formula & symmetry & system & theory & remark & result \\
\hline
Al$_{8}$CoNiRh$_{6}$ & No. 139 & - & SCAN & doubtful & n(589 nm) 2.862 \\
V2Mn3CoSi2 & R3m & - & r2SCAN meta-GGA & - & calculated electronic band gap 0.00 eV \\
Pt$_{5}$W & No. 65 & (010) slab, d$_{slab}$ = 11.7 Å & HSE06 hybrid DFT & - & electron work function 4.93 eV \\
Na2GaAlO4 & I-4 & - & r2SCAN meta-GGA & doubtful & harmonic average of the effective mass of holes over crystal directions 2.928 mₑ \\